pristine Mo(110), reaction Mo(C6H6)2 → C12H11Mo* + H* (by C-H scission) at a full inhibitor layer of acetic acid (bound by AcOH → C2H3O* + O* + ½ H2; 3.9 per nm²), less one molecule per cell,, 1.54 nm² cell, gas at 10 Pa by transition-state theory on optB88-vdW//r²SCAN+rVV10 (remark: not checked against measurements; a spectator ligand has slipped on or left its metal; a structure isn't fully relaxed; an unconfirmed saddle; the inhibitors move aside, over an unknown barrier; with estimated vibrations) → log10 of the reactive sticking coefficient at 250 °C 0.0
pristine W(110), reaction Hf(NO3)4 → HfN4O12* (with its ring open) at a full inhibitor layer of (dimethylamino)trimethylsilane (bound by SiMe3(NMe2) → SiC5H14N* + ½ H2; 2.0 per nm²), 1.48 nm² cell, gas at 10 Pa by transition-state theory on optB88-vdW//r²SCAN+rVV10 (remark: not checked against measurements; an upper limit; the inhibitors move aside, over an unknown barrier; with estimated vibrations) → log10 of the reactive sticking coefficient at 250 °C 0.0